According to hybrid DFT (HSE06), the Hf5Fe4Pd(1 0 1) surface (space group P4/mmm, no. 123) (9.1 Å thick film) has a density of states within about 0.2 eV of the Fermi level of 0.386 states/eV per atom. At the DFT (r2SCAN) level, the AgIn4(1 1 0) surface (space group I4/m, no. 87) (9.8 Å thick film) (remark: doubtful: the k-mesh, or the interpolation on it, may be too coarse) shows a density of states within about 0.2 eV of the Fermi level of 0.410 states/eV per atom. According to DFT (PBEsol), the Fe2ZnAl(1 0 0) surface (space group I-4m2, no. 119) (5.4 Å thick film) has a density of states within about 0.2 eV of the Fermi level of 0.731 states/eV per atom and a largest spin moment on one atom of 2.462 μB. At the BEEF-vdW level, CuIn (space group P6/mmm, no. 191) shows a density of states within about 0.2 eV of the Fermi level of 0.338 states/eV per atom. According to DFT (r2SCAN), the PtNi2Ga(1 0 0) surface (space group I-4m2, no. 119) (3.7 Å thick film) has a density of states within about 0.2 eV of the Fermi level of 1.139 states/eV per atom. According to DFT (PBEsol), Sc5IrZn4 (space group P4/mmm, no. 123) has a density of states within about 0.2 eV of the Fermi level of 0.813 states/eV per atom. At the HSE12 level, a sheet of Ti3VTe8 (space group R-3m) (1 layer) shows a density of states within about 0.2 eV of the Fermi level of 0.146 states/eV per atom, a spin polarisation near the Fermi level of 17.12 % and a largest spin moment on one atom of 2.019 μB. According to hybrid DFT (HSE06), a slab model of the (101) surface of Fe8N (approximately 8 Å thick, with Mn on the outermost Fe sites) has a density of states within about 0.2 eV of the Fermi level of 0.295 states/eV per atom and a spin polarisation near the Fermi level of -28.68 %. At the r2SCAN+D3(BJ) level, the (010) surface of TiNb2Mo3 (space group Amm2) (6.8 Å film) shows a density of states within about 0.2 eV of the Fermi level of 1.200 states/eV per atom. According to WC, a slab model of the (100) surface of ZrAuCu (approximately 8 Å thick, with Ti on the outermost Au sites) has a density of states within about 0.2 eV of the Fermi level of 1.017 states/eV per atom and a largest spin moment on one atom of 0.002 μB. At the DFT (PBEsol) level, a slab model of the (100) surface of ScAuAg (thickness t ≈ 9 Å) shows a density of states within about 0.2 eV of the Fermi level of 0.597 states/eV per atom. According to hybrid DFT (HSE06), Sr2RhZn (space group R3m) has a density of states within about 0.2 eV of the Fermi level of 0.627 states/eV per atom and a mean Fermi velocity of 5.218 10⁵ m/s. According to DFT (LDA), the MnCuGa(11-20) surface (space group P63/mmc, no. 194) (8.2 Å thick film) has a density of states within about 0.2 eV of the Fermi level of 0.739 states/eV per atom, a spin polarisation near the Fermi level of -44.46 % and a largest spin moment on one atom of 3.320 μB. According to mBEEF, the BaZnSn2(0 0 1) surface (space group Cmcm, no. 63) (9.5 Å thick film) has a density of states within about 0.2 eV of the Fermi level of 0.453 states/eV per atom. At the DFT (r2SCAN) level, Ta3In (space group P4/mmm, no. 123) shows a density of states within about 0.2 eV of the Fermi level of 0.528 states/eV per atom and a mean Fermi velocity of 4.021 10⁵ m/s. According to r2SCAN+rVV10, the YAg2Al(1 1 0) surface (space group Fm-3m, no. 225) (7.1 Å thick film) has a density of states within about 0.2 eV of the Fermi level of 0.534 states/eV per atom. At the DFT (PBEsol) level, a slab model of the (100) surface of Ba3Al2Sn2 (approximately 11 Å thick, with In on the outermost Al sites) shows a density of states within about 0.2 eV of the Fermi level of 1.068 states/eV per atom. At the hybrid DFT (HSE06) level, Sc2TiZn6 (space group P6/mmm) shows a density of states within about 0.2 eV of the Fermi level of 0.386 states/eV per atom, a spin polarisation near the Fermi level of 7.49 % and a largest spin moment on one atom of 1.080 μB. At the HISS level, a slab model of the (10-10) surface of Cu7Zn2 (approximately 12 Å thick, with Ni on the outermost Cu sites) shows a density of states within about 0.2 eV of the Fermi level of 0.269 states/eV per atom. At the mTASK level, the ZrTa5C6(0 1 0) surface (space group Cmmm, no. 65) (20.1 Å thick film) shows a density of states within about 0.2 eV of the Fermi level of 0.272 states/eV per atom. According to DFT (PBEsol), a (101) film of Sc2ZrGa2 (about 12 Å thick (on the ordered crystal's own axes)) has a density of states within about 0.2 eV of the Fermi level of 1.077 states/eV per atom. According to HISS, a sheet of NbCoTe2 (space group Cmce) (1 layer) has a density of states within about 0.2 eV of the Fermi level of 0.322 states/eV per atom. According to DFT (LDA), a sheet of Cu2Sb2Se5 (space group C2/m) (2 layers) has a density of states within about 0.2 eV of the Fermi level of 0.556 states/eV per atom. According to mBEEF, the NiAu4(1 1 0) surface (space group I4/m, no. 87) (13.4 Å thick film) has a density of states within about 0.2 eV of the Fermi level of 0.556 states/eV per atom. According to rMS-RPBEl, the LaNiCuAl2(1 0 0) surface (space group P4/nmm, no. 129) (8.4 Å thick film) has a density of states within about 0.2 eV of the Fermi level of 0.689 states/eV per atom. According to DFT (LDA), the TiRuRhZn(1 1 0) surface (space group F-43m, no. 216) (10.6 Å thick film) has a density of states within about 0.2 eV of the Fermi level of 0.576 states/eV per atom. According to hybrid DFT (HSE06), Ni5Ga2Si (space group I4/mmm, no. 139) has a density of states within about 0.2 eV of the Fermi level of 0.302 states/eV per atom. According to HSEsol, NbPtS2Se2 (space group Pm, no. 6) has a density of states within about 0.2 eV of the Fermi level of 0.373 states/eV per atom. At the hybrid DFT (HSE06) level, the Co8Sn(1 0 1) surface (space group I4/mmm, no. 139) (9.7 Å thick film) (remark: doubtful: the run may have ended in a false, metastable or unconverged electronic or spin state) shows a density of states within about 0.2 eV of the Fermi level of 0.184 states/eV per atom, a spin polarisation near the Fermi level of 5.48 % and a largest spin moment on one atom of 2.214 μB. At the DFT (PBEsol) level, the BaMnIrAs2(1 0 0) surface (space group I-4m2, no. 119) (7.9 Å thick film) (remark: not the ground state) shows a density of states within about 0.2 eV of the Fermi level of 0.424 states/eV per atom and a largest spin moment on one atom of 3.267 μB. At the hybrid DFT (HSE06) level, the (110) surface of MgAgSn (space group I4/mmm) (4.5 Å film) shows a density of states within about 0.2 eV of the Fermi level of 0.204 states/eV per atom. According to AM05, a slab model of the (11-20) surface of CaGe2 (approximately 10 Å thick, with Ba on the outermost Ca sites) has a density of states within about 0.2 eV of the Fermi level of 0.431 states/eV per atom.